Computed values

DFT (PBEsol) gives the (11-20) surface of GeSi5C2 (P3m1) (5.0 Å film) a DOS within ~0.2 eV of E_F of 0.543 states/eV per atom.
DFT (r2SCAN) gives the Ni2SrSi2N (100) surface (I4/mmm, No. 139) (5.7 Å thick film) a surface formation energy of 1.55 J/m^2.